Crystal & Case & Method & Remark & Result \\
\hline
α-cristobalite SiO2(101) with 4.9 single silanols per nm² & band of the O-H stretch of weakly hydrogen-bonded OH bonded to Si (the higher in wavenumber of 2 such; 4 modes per cell), 1.6 nm² cell & r2SCAN+rVV10 & - & mean length of the stretching bonds 0.964 Å; Cartesian force constant between the bond's two atoms (along the bond) 48.8 eV/Å²; hydrogen-bond length from H to O 2.54 Å \\
otherwise H-saturated Si(110) surface & band of the symmetric B-H stretch of BH2 bonded to two Ge (one mode per cell) at the reacting site after the step B2H6(g) → BH3* + BH3(g) (at two bonded surface atoms (bare Ge and bare Ge)), 1.3 nm² supercell & DFT (PBEsol) & the product may have lower forms & mean length of the stretching bonds 1.206 Å \\